Computed values

We ran r²SCAN+rVV10 on polar orthorhombic Hf$_{0.5}$Zr$_{0.5}$O$_2$ (space group 29) with cation-site Mg at 3.12% and compensating O vacancies on 1.56% of the O sublattice (film constrained in plane to the (001) net of the polar phase, biaxially strained by +1%, own lowest-energy orientation, alloy modeled by one Zr$_{16}$Hf$_{15}$MgO$_{63}$ SQS) and found that its effective coordination number around Mg is 5.4, its average bond distance of Mg to its bonded neighbors is 2.102 Å, its effective coordination number around Hf is 6.7, its average bond distance of Hf to its bonded neighbors is 2.131 Å, its effective coordination number around Zr is 6.6 and its average bond distance of Zr to its bonded neighbors is 2.146 Å.